DFT results

Crystal & Case & Method & Remark & QTAIM charge of the reacting Si atom at the transition state [e] & QTAIM charge of the reacting Ni atom at the transition state [e] \\
\hline
methylated amorphous SiO2 (a model of SiOCH), with 2.8 Si-CH3 and 1.4 OH per nm² & reaction O-[C3H9Si]* + Ni(dmap)2 → O-Ni(dmap)* + [C3H9Si]dmap (Ni(dmap)2 = bis(1-dimethylamino-2-propoxo)nickel) at a full inhibitor layer of (dimethylamino)trimethylsilane (bound by SiMe3(NMe2) + H* → SiC3H9* + C2H7N; 0.7 per nm²), 1.45 nm² cell & r2SCAN+rVV10 & an unconfirmed saddle; one patch of a glass that a learned potential made; the slab may have a lower form & 3.02 & 1.02 \\